| Crystal | Case | Method | Result |
|---|---|---|---|
| gallium nitride (GaN) | Rhᵢ center, charge 0, spin 1/2, about C1 symmetry, nucleus: Ga with 4 N at 1.91 to 2.04 Å and 1 Rh at 2.50 Å, 2.5 Å from the atom with the most spin | DD-PBE0 on HSE06 geometries | quadrupole coupling eQVzz/h of ⁶⁹Ga -20.0 MHz; net spin on the atom (in its Voronoi cell) 0.004 electrons |
| monoclinic gallium oxide | Os_Ga center, charge +2, spin 3/2, on the Ga site with 6 O at a mean 2.00 Å, about Cs symmetry, nucleus: Ga with 4 O at 1.82 to 1.92 Å, 3.39 Å from the atom with the most spin | HSE06 hybrid DFT | quadrupole coupling eQVzz/h of ⁶⁹Ga 27.2 MHz; field-gradient asymmetry η 0.04; net spin on the atom (in its Voronoi cell) 0.005 electrons; net s spin on the atom (in its PAW sphere) 0.002 electrons; net p spin on the atom (in its PAW sphere) 0.004 electrons; net d spin on the atom (in its PAW sphere) 0.002 electrons |